Simulation summary

According to MACE-MPA-0 (machine-learned potential), AgGa6Sn in Cmmm (Cmmm order) has an energy of formation of 0.03 eV per atom.
According to SCAN, hexagonal CaNiSi2 in P6_3/mmc, no. 194 (remark: doubtful: it includes the strain energy of another functional's geometry) has an energy of formation of -0.58 eV per atom.
According to rev-vdW-DF2, trigonal TaW3S5Te3 in P3m1, no. 156 has an energy of formation of -0.63 eV per atom.
According to MACE-MPA-0 (machine-learned potential), tetragonal Ti3TaRu3Co in P4mm, no. 99 has an energy of formation of -0.59 eV per atom.
At the HSE06 level, SrHfGe2O6 in F-43m shows an energy of formation of -2.25 eV per atom.
At the PET-OMat-S (machine-learned potential) level, orthorhombic In4Co in Ibam, no. 72 shows an energy of formation of 0.01 eV per atom.
According to MACE-MPA-0 (machine-learned potential), hexagonal KSrSb in P6_3/mmc, no. 194 has an energy of formation of -0.78 eV per atom.
At the PBEsol level, tetragonal Ru7Pt in P4/mmm, no. 123 shows an energy of formation of 0.08 eV per atom.
According to r2SCAN+rVV10, monoclinic ordered Sn0.5Ge0.5Se in P2_1/c, no. 14 has an energy of formation of -0.34 eV per atom.
According to PBEsol, tetragonal NpAs2 (neptunium diarsenide) in P4/nmm, no. 129 has an energy of formation of -0.46 eV per atom.
At the r2SCAN level, triclinic CrAs2S4 in P-1, no. 2 (remark: doubtful: it includes the strain energy of another functional's geometry) shows an energy of formation of -0.25 eV per atom.
At the vdW-DF2 level, CdAl4Sb4Te in R3m (remark: doubtful: it includes the strain energy of another functional's geometry) shows an energy of formation of -0.32 eV per atom.
According to LDA, triclinic Au2N4TeSe in P-1, no. 2 (P-1 site ordering, fraction of unlike pairs = 100%) (remark: doubtful: it includes the strain energy of another functional's geometry) has an energy of formation of 0.02 eV per atom.
According to HSE06, Nb2AuAl3 in R-3m has an energy of formation of -0.52 eV per atom.
According to HSE06, orthorhombic Nb3Ga4 in Immm, no. 71 has an energy of formation of -0.27 eV per atom.
At the LDA level, cubic Y3ScIn4 in Im-3m, no. 229 (remark: doubtful: it includes the strain energy of another functional's geometry) shows an energy of formation of -0.53 eV per atom.
At the HSE06 level, rhombohedral LaCsSe2 in R-3m, no. 166 shows an energy of formation of -2.01 eV per atom.
At the MS0 level, trigonal MgYRh2Sn2 in P-3m1, no. 164 shows an energy of formation of -0.76 eV per atom.
At the RPA@r2SCAN level, Sc2SbS in R-3m shows an energy of formation of -1.53 eV per atom.
At the BEEF-vdW level, tetragonal Fe5Pt4Ni in P4/mmm, no. 123 (remark: doubtful: it includes the strain energy of another functional's geometry) shows an energy of formation of -0.15 eV per atom.
At the r2SCAN level, orthorhombic TaCu2 in Fmmm, no. 69 shows an energy of formation of 0.12 eV per atom.
According to optPBE-vdW, monoclinic InGa2Te3 in C2/m, no. 12 has an energy of formation of -0.34 eV per atom.
At the r2SCAN level, tetragonal Y3AgO in P4/mbm, no. 127 shows an energy of formation of -1.37 eV per atom.
At the PBEsol level, Cu2ZnHfSe3Te in Cm shows an energy of formation of -0.50 eV per atom.
According to PET-OMat-S (machine-learned potential), monoclinic AgSi2Bi2As in Cc, no. 9 has an energy of formation of 0.28 eV per atom.
According to HSE06, CrPt4CoP in P4/mmm (remark: doubtful) has an energy of formation of -0.51 eV per atom.
At the r2SCAN level, orthorhombic Fe2TlTe3 in Cmcm, no. 63 (remark: doubtful: it includes the strain energy of another functional's geometry) shows an energy of formation of -0.03 eV per atom.
According to TPSS, cubic BaTlO3 in Pm-3m, no. 221 has an energy of formation of -1.34 eV per atom.
According to vdW-DF-C09, cubic HfPd4Zn in F-43m, no. 216 has an energy of formation of -0.40 eV per atom.
According to r2SCAN, trigonal V2Cu in P-3m1, no. 164 has an energy of formation of 0.19 eV per atom.
According to LDA+SOC, cubic BaPtZn3 in Pm-3m, no. 221 has an energy of formation of -0.40 eV per atom.
According to rMS-RPBEl, orthorhombic BaMg5Ga2 in Immm, no. 71 (remark: doubtful: it includes the strain energy of another functional's geometry) has an energy of formation of -0.22 eV per atom.